formula, symmetry, method, remark, hole mass (harmonic mean over directions) [m_e]
tetragonal SnSrTi2O6, #99, PBE+U, -, 0.683
GaAlN2, Pmn21, DFT-PBE, doubtful, 0.881